Calculated properties

r²SCAN+U gives orthorhombic Y<sub>2</sub>FeRuO<sub>7</sub> (space group #74) a saturation magnetization of 0.18 T.